- the gas-phase reaction TaCl4(NHMe) → TaHCl4 + HN=CH2: PBE0-D3(BJ) (remark: not checked against measurements) reaction enthalpy at 298 K 228.1 kJ/mol, reaction entropy at 298 K and 1 bar 153 J/(mol K)